Calculated properties

Formula  Case  Theory  Change in the pre-reaction adsorption energy on including ZPE [eV]  Change in zero-point energy from the separated reactants to the product [eV]
2×1-reconstructed clean Ge(001)  reaction PCl3(g) → PCl2* + Cl* (dissociative adsorption; the two halves go to facing atoms of two dimer rows) at whichever two nearby dimer atoms give the lowest path (bare Ge and bare Ge), 2.56 nm² cell  r2SCAN+rVV10  0.03  0.02